With DFT (r2SCAN), we obtain for helium trapped by the nitrogen vacancy in Ta2N [No. 162] (energetically preferred N site, 3 Ta in the coordination shell of He) a d_min(He-Ta) of 1.92 Å and a d(He–V_N) with the vacancy at the nearest ideal N site of 1.07 Å.